Task: estimate the r2SCAN + T-matrix and Boltzmann transport result for O on As's site in cubic BAs in F-43m (charge -1, 2 unpaired electrons, O relaxed off the site, no free-carrier scattering, 1e20 defects/cm³) (remark: this method missed its lab check on dopants that give free carriers; leaves out scattering by the defect's spin or reorientation).
Answer: ⟨τph-def⁻¹⟩ at 1.5 THz 0.92 ns⁻¹, ⟨τph-def⁻¹⟩ at 2 THz 3.0 ns⁻¹, ⟨τph-def⁻¹⟩ at 3 THz 19 ns⁻¹, ⟨τph-def⁻¹⟩ at 4 THz 80 ns⁻¹, ⟨τph-def⁻¹⟩ at 6 THz 84 ns⁻¹ and ⟨τph-def⁻¹⟩ at 8 THz 85 ns⁻¹

Task: estimate the HSE06 (partly with r2SCAN force constants) + T-matrix and Boltzmann transport result for the As(Zn) defect in wurtzite zinc oxide (+3 charge state, 1 × 10²⁰ defects per cm³, excluding phonon scattering by free carriers) (remark: the same calculation in r2SCAN missed its lab check on dopants that give free carriers; the defect's scattering is probably a little low; the longest shear waves are probably too slow).
Answer: ⟨τph-def⁻¹⟩ at 0.5 THz 0.052 ns⁻¹ and ⟨τph-def⁻¹⟩ at 1 THz 0.86 ns⁻¹

Q: What does r2SCAN + T-matrix and Boltzmann transport give for the Zn(i) defect in wurtzite aluminum nitride (+2 charge state, 1 × 10²⁰ defects per cm³, excluding phonon scattering by free carriers) (remark: this method missed its lab check on dopants that give free carriers; the defect's scattering is probably a little low)?
A: The ⟨τph-def⁻¹⟩ at 2 THz is 2.2 ns⁻¹, the ⟨τph-def⁻¹⟩ at 3 THz is 230 ns⁻¹, the ⟨τph-def⁻¹⟩ at 4 THz is 160 ns⁻¹, the ⟨τph-def⁻¹⟩ at 6 THz is 91 ns⁻¹, the ⟨τph-def⁻¹⟩ at 8 THz is 140 ns⁻¹ and the ⟨τph-def⁻¹⟩ at 12 THz is 180 ns⁻¹.

Q: What does r2SCAN + T-matrix and Boltzmann transport give for the Au(i) defect in diamond cubic silicon (+1 charge state, 1 × 10²⁰ defects per cm³, excluding phonon scattering by free carriers) (remark: this method missed its lab check on dopants that give free carriers; rough, as an atom is too loosely held to be harmonic)?
A: The ⟨τph-def⁻¹⟩ at 1 THz is 9.2 ns⁻¹, the ⟨τph-def⁻¹⟩ at 1.5 THz is 30 ns⁻¹, the ⟨τph-def⁻¹⟩ at 2 THz is 580 ns⁻¹, the ⟨τph-def⁻¹⟩ at 3 THz is 42 ns⁻¹, the ⟨τph-def⁻¹⟩ at 4 THz is 120 ns⁻¹ and the ⟨τph-def⁻¹⟩ at 6 THz is 120 ns⁻¹.

Q: What does r2SCAN + T-matrix and Boltzmann transport give for the Se(Ge) defect in diamond-cubic germanium (1 × 10²⁰ cm⁻³ defects in the +1 charge state, 1 unpaired electron each, excluding scattering by free carriers) (remark: this method missed its lab check on dopants that give free carriers; leaves out scattering by the defect's spin or reorientation; sensitive to a small gap between the defect's levels)?
A: The ⟨τph-def⁻¹⟩ at 0.5 THz is 0.098 ns⁻¹, the ⟨τph-def⁻¹⟩ at 1 THz is 1.9 ns⁻¹, the ⟨τph-def⁻¹⟩ at 1.5 THz is 17 ns⁻¹, the ⟨τph-def⁻¹⟩ at 2 THz is 68 ns⁻¹, the ⟨τph-def⁻¹⟩ at 3 THz is 29 ns⁻¹ and the ⟨τph-def⁻¹⟩ at 4 THz is 43 ns⁻¹.

Task: estimate the r2SCAN + T-matrix and Boltzmann transport result for the N(O) defect in bromellite (beryllium oxide) (charge 0, 1 unpaired e⁻, defect conc. 1E20/cm³) (remark: this method missed its lab check; leaves out scattering by the defect's spin or reorientation).
Answer: ⟨τph-def⁻¹⟩ at 3 THz 3.6 ns⁻¹, ⟨τph-def⁻¹⟩ at 4 THz 14 ns⁻¹, ⟨τph-def⁻¹⟩ at 6 THz 96 ns⁻¹, ⟨τph-def⁻¹⟩ at 8 THz 130 ns⁻¹, ⟨τph-def⁻¹⟩ at 12 THz 65 ns⁻¹ and ⟨τph-def⁻¹⟩ at 16 THz 58 ns⁻¹

Q: What does HSE06 (partly with r2SCAN force constants) + T-matrix and Boltzmann transport give for Cd on Zn's site in ZnTe in F-43m (neutral, 1e20 defects/cm³) (remark: the same calculation in r2SCAN missed its lab check; a lower structure may have been missed; this charge state may not be the stable one)?
A: The ⟨τph-def⁻¹⟩ at 0.5 THz is 0.031 ns⁻¹, the ⟨τph-def⁻¹⟩ at 1 THz is 2.3 ns⁻¹, the ⟨τph-def⁻¹⟩ at 1.5 THz is 40 ns⁻¹ and the ⟨τph-def⁻¹⟩ at 2 THz is 17 ns⁻¹.

Q: What does HSE06 (partly with r2SCAN force constants) + T-matrix and Boltzmann transport give for Se on O's site in ZnInGaO4 in R3m (ordered model, (1 Ga + 3 Zn)-coordinated O site, neutral, 1e20 defects/cm³) (remark: the same calculation in r2SCAN missed its lab check; the real, disordered material conducts heat much less well)?
A: The ⟨τph-def⁻¹⟩ at 0.5 THz is 0.013 ns⁻¹, the ⟨τph-def⁻¹⟩ at 1 THz is 0.29 ns⁻¹, the ⟨τph-def⁻¹⟩ at 1.5 THz is 3.1 ns⁻¹, the ⟨τph-def⁻¹⟩ at 2 THz is 60 ns⁻¹, the ⟨τph-def⁻¹⟩ at 3 THz is 63 ns⁻¹ and the ⟨τph-def⁻¹⟩ at 4 THz is 74 ns⁻¹.

Q: What does PBEsol (partly with r2SCAN force constants) + T-matrix and Boltzmann transport give for the Au(C) defect in cubic diamond (carbon) (defect conc. 1E20/cm3, q = -1, 2 unpaired e⁻, excl. free-carrier scattering) (remark: the same calculation in r2SCAN missed its lab check on dopants that give free carriers; leaves out scattering by the defect's spin or reorientation; rough, as its spin state depends on the k-points)?
A: The ⟨τph-def⁻¹⟩ at 4 THz is 83 ns⁻¹, the ⟨τph-def⁻¹⟩ at 6 THz is 88 ns⁻¹, the ⟨τph-def⁻¹⟩ at 8 THz is 97 ns⁻¹, the ⟨τph-def⁻¹⟩ at 12 THz is 240 ns⁻¹, the ⟨τph-def⁻¹⟩ at 16 THz is 170 ns⁻¹ and the ⟨τph-def⁻¹⟩ at 24 THz is 130 ns⁻¹.

Q: What does r2SCAN + T-matrix and Boltzmann transport give for the H(i) defect in wurtzite gallium nitride (+1 charge state, 1 × 10²⁰ defects per cm³, excluding phonon scattering by free carriers) (remark: this method missed its lab check on dopants that give free carriers; the defect's scattering is probably a little low; rough, as an atom is too loosely held to be harmonic)?
A: The ⟨τph-def⁻¹⟩ at 1 THz is 0.56 ns⁻¹, the ⟨τph-def⁻¹⟩ at 1.5 THz is 4.2 ns⁻¹, the ⟨τph-def⁻¹⟩ at 2 THz is 27 ns⁻¹, the ⟨τph-def⁻¹⟩ at 3 THz is 170 ns⁻¹, the ⟨τph-def⁻¹⟩ at 4 THz is 64 ns⁻¹ and the ⟨τph-def⁻¹⟩ at 6 THz is 55 ns⁻¹.

Q: What does r2SCAN + T-matrix and Boltzmann transport give for the O(P) defect in zinc-blende aluminum phosphide in F-43m, no. 216 (defect charge -1, O in a relaxed off-site position, scattering by free carriers excluded, 1e20 defects per cm³) (remark: this method missed its lab check on dopants that give free carriers; the defect's scattering is probably a little low)?
A: The ⟨τph-def⁻¹⟩ at 1 THz is 0.23 ns⁻¹, the ⟨τph-def⁻¹⟩ at 1.5 THz is 1.3 ns⁻¹, the ⟨τph-def⁻¹⟩ at 2 THz is 5.0 ns⁻¹, the ⟨τph-def⁻¹⟩ at 3 THz is 49 ns⁻¹, the ⟨τph-def⁻¹⟩ at 4 THz is 95 ns⁻¹ and the ⟨τph-def⁻¹⟩ at 6 THz is 130 ns⁻¹.

Task: estimate the HSE06 (partly with r2SCAN force constants) + T-matrix and Boltzmann transport result for the O(i) defect in cubic aluminum antimonide in F-43m, no. 216 (-2 charge state, 1 × 10²⁰ defects per cm³, excluding phonon scattering by free carriers) (remark: the same calculation in r2SCAN missed its lab check on dopants that give free carriers; the defect's scattering is probably a little low).
Answer: ⟨τph-def⁻¹⟩ at 0.5 THz 0.18 ns⁻¹, ⟨τph-def⁻¹⟩ at 1 THz 3.3 ns⁻¹, ⟨τph-def⁻¹⟩ at 1.5 THz 31 ns⁻¹, ⟨τph-def⁻¹⟩ at 2 THz 94 ns⁻¹ and ⟨τph-def⁻¹⟩ at 3 THz 120 ns⁻¹

Q: What does PBEsol (partly with r2SCAN force constants) + T-matrix and Boltzmann transport give for the Fe(In) defect in bixbyite indium oxide in Ia-3, no. 206 (S6-symmetric In site, charge +2, 3 unpaired electrons, no free-carrier scattering, 1e20 defects/cm³) (remark: the same calculation in r2SCAN missed its lab check on dopants that give free carriers; the defect's scattering is probably a little low; leaves out scattering by the defect's spin or reorientation; the change in the bonds probably reaches beyond the atoms calculated)?
A: The ⟨τph-def⁻¹⟩ at 0.5 THz is 0.043 ns⁻¹, the ⟨τph-def⁻¹⟩ at 1 THz is 0.63 ns⁻¹, the ⟨τph-def⁻¹⟩ at 1.5 THz is 2.9 ns⁻¹, the ⟨τph-def⁻¹⟩ at 2 THz is 9.5 ns⁻¹, the ⟨τph-def⁻¹⟩ at 3 THz is 70 ns⁻¹ and the ⟨τph-def⁻¹⟩ at 4 THz is 84 ns⁻¹.

Task: estimate the PBEsol (partly with r2SCAN force constants) + T-matrix and Boltzmann transport result for O on C's site in 4H-SiC in P63mc (4H polytype, hexagonal (h) C site, neutral, O relaxed off the site, 1e20 defects/cm³) (remark: the same calculation in r2SCAN missed its lab check; from a small supercell, whose images affect the defect strongly).
Answer: ⟨τph-def⁻¹⟩ at 2 THz 1.1 ns⁻¹, ⟨τph-def⁻¹⟩ at 3 THz 8.4 ns⁻¹, ⟨τph-def⁻¹⟩ at 4 THz 74 ns⁻¹, ⟨τph-def⁻¹⟩ at 6 THz 190 ns⁻¹, ⟨τph-def⁻¹⟩ at 8 THz 100 ns⁻¹ and ⟨τph-def⁻¹⟩ at 12 THz 100 ns⁻¹

Task: estimate the HSE06 (partly with r2SCAN force constants) + T-matrix and Boltzmann transport result for Hf on Ga's site in α-Ga2O3 in R-3c (charge +1, no free-carrier scattering, 1e20 defects/cm³) (remark: the same calculation in r2SCAN missed its lab check on dopants that give free carriers; the defect's scattering is probably a little low).
Answer: ⟨τph-def⁻¹⟩ at 1.5 THz 1.2 ns⁻¹, ⟨τph-def⁻¹⟩ at 2 THz 5.9 ns⁻¹, ⟨τph-def⁻¹⟩ at 3 THz 140 ns⁻¹, ⟨τph-def⁻¹⟩ at 4 THz 80 ns⁻¹, ⟨τph-def⁻¹⟩ at 6 THz 57 ns⁻¹ and ⟨τph-def⁻¹⟩ at 8 THz 100 ns⁻¹

Q: What does PBEsol (partly with r2SCAN force constants) + T-matrix and Boltzmann transport give for interstitial H in alpha-Al2O3 in R-3c (charge -1, no free-carrier scattering, 1e20 defects/cm³) (remark: the same calculation in r2SCAN missed its lab check on dopants that give free carriers; the defect's scattering is probably a little low)?
A: The ⟨τph-def⁻¹⟩ at 2 THz is 0.69 ns⁻¹, the ⟨τph-def⁻¹⟩ at 3 THz is 3.6 ns⁻¹, the ⟨τph-def⁻¹⟩ at 4 THz is 12 ns⁻¹, the ⟨τph-def⁻¹⟩ at 6 THz is 98 ns⁻¹, the ⟨τph-def⁻¹⟩ at 8 THz is 120 ns⁻¹ and the ⟨τph-def⁻¹⟩ at 12 THz is 140 ns⁻¹.